First-principles data

cubic In3ScN4 (P-43m) was studied in DFT-HSE06, where its formation energy equals -0.4 eV per atom.
Within DFT-r2SCAN, hexagonal PdAgH3 (P6_3/mmc) is found to have a formation energy of 0.2 eV per atom.
tetragonal PbSr3O4 (I4mm) was studied in SCAN (remark: doubtful: it includes the strain energy of another functional's geometry), where its formation energy equals -2.4 eV per atom.
Within DFT-r2SCAN, tetragonal Mo5Ta2 (I4/mmm) is found to have a formation energy of -0.1 eV per atom.
Within SCAN, Sr4CdCuP2As2 (Pm) (remark: doubtful: it includes the strain energy of another functional's geometry) is found to have a formation energy of -0.9 eV per atom.
tetragonal VLuSe4 (I4_1/a) was studied in DFT-r2SCAN, where its formation energy equals -1.0 eV per atom.
Within PET-OMAD-S (machine-learned potential), hexagonal GaV4ZnC2 (P-6m2) is found to have a formation energy of -0.5 eV per atom.
Within DFT-r2SCAN, tetragonal Zn2Pd2Ca (I4/mmm) is found to have a formation energy of -0.6 eV per atom.
Within MS0, Mg5CdPt4Au2 (I4/mmm) is found to have a formation energy of -0.7 eV per atom.
Within PET-OMAD-S (machine-learned potential), trigonal Sn2MgSe3 (P-3m1) is found to have a formation energy of -0.7 eV per atom.
Within DFT-PBEsol, monoclinic rubidium hexafluorophosphate (RbPF6) (C2/m) is found to have a formation energy of -2.9 eV per atom.
Within DFT-r2SCAN, monoclinic Bi3Zn2Ca2Sr2As (Cm) is found to have a formation energy of -0.9 eV per atom.